First-principles data

Within LDA+U, C14H20MnN2S10 [P-1] is found to have a net magnetic moment of 0.11 μB/atom.

Within r2SCAN, MnCoNi14 [Amm2] is found to have a net magnetic moment of 0.98 μB/atom.

Pu2Co [P-62m] (+3.6% biaxial strain in the (0001) plane) was studied in PBEsol, where its net magnetic moment equals 3.46 μB/atom.

La3FeInS7 [P6_3] was studied in LDA (remark: not the ground state), where its net magnetic moment equals 0.33 μB/atom.